DFT results

tetragonal TiVAl4 (No. 129) by r²SCAN -> crystallographic density Dx 3.82 g/cm3, E_coh 4.29 eV per atom, DOS at EF 0.50 per eV per atom
orthorhombic V4Fe3Si (No. 42) by r²SCAN -> crystallographic density Dx 6.68 g/cm3, energy relative to the most stable decomposition products 406 meV per atom, E_coh 4.57 eV per atom, DOS at EF 0.81 per eV per atom
ZrSe2S (P21/m) by r²SCAN+rVV10 -> crystallographic density Dx 5.13 g/cm3, energy relative to the most stable decomposition products -14 meV per atom, E_coh 4.95 eV per atom
triclinic CoNbF6 (No. 2) by r²SCAN+U -> crystallographic density Dx 4.28 g/cm3, energy relative to the most stable decomposition products 56 meV per atom